DFT (r2SCAN) run on Zr₄GeC₂As (space group P-6m2, #187) finished: density = 6.731 g/cm³, mean distance to the nearest neighbour = 2.459 Å, lattice constant a = 3.420 Å, lattice constant c = 13.07 Å, mean distance from the Ge site to its 12 nearest neighbours = 3.155 Å
DFT (r2SCAN) run on scandium bismuth antimonide Sc₄BiSb₃ (space group Cmmm, #65) finished: density = 6.054 g/cm³, mean distance to the nearest neighbour = 2.944 Å, lattice constant a = 8.366 Å, lattice constant b = 11.83 Å, lattice constant c = 4.180 Å, mean distance from the Bi site to its 6 nearest neighbours = 2.983 Å
DFT (r2SCAN) run on MgZn₇S₆Se₂ (space group P3m1, #156) finished: density = 4.168 g/cm³, mean distance to the nearest neighbour = 2.353 Å, lattice constant a = 3.881 Å, lattice constant c = 25.43 Å, mean distance from the Mg site to its 4 nearest neighbours = 2.416 Å
DFT-PBEsol run on barium strontium sulfide BaSr₂S₃ (space group Immm, #71) finished: density = 3.797 g/cm³, mean distance to the nearest neighbour = 2.912 Å, lattice constant a = 4.191 Å, lattice constant b = 5.763 Å, lattice constant c = 14.80 Å, mean distance from the Sr site to its 5 nearest neighbours = 2.879 Å